Computed values

formula; symmetry; case; functional; remark; result; measured
BiCuNiSn; P3m1, No. 156; -; DFT (PBE); -; near-Fermi-level density of states (DOS, window half-width ≈ 0.2 eV) 0.444 states/eV per atom; -
S5Sn4Zn; I4/mmm, No. 139; -; BLYP; -; electron effective mass 0.32 m_0; -
GeO4Ti; Pmmm, No. 47; -; HSE06 hybrid DFT; -; theoretical smallest valence-to-conduction band gap at the same k-point 2.968 eV; -
Ca2Mg2MnO5; R-3m, No. 166; -; PBE+U; -; net spin moment 0.0 μB per atom; -
Ta2O5; Cmmm; -; DFT (PBEsol); -; "unit-cell parameter a 3.849 Å; b 13.01 Å; c lattice constant 3.868 Å; ρ 7.575 g/cm^3; mean NN distance 1.937 Å; shortest O nearest-neighbour distance 1.904 Å"; Ta2O5 (phase not stated): density = 8.2 g/cm³ (given as specific gravity)
CaFe4O7; C2/c, No. 15; -; r2SCAN meta-GGA; -; net spin moment 0.0 μB per atom; -
B3 AgCl; -; -; DFT (PBEsol); doubtful; static k value 7; AgCl (cerargyrite, Fm-3m): static permittivity = 12.3
rutile (O2Ti); -; -3% biaxial strain in the (001) plane, other dimensions held; DFT (PBEsol); -; "mean NN distance 1.912 Å; shortest O nearest-neighbour distance 1.912 Å; maximum first-shell bond length around oxygen 1.927 Å"; -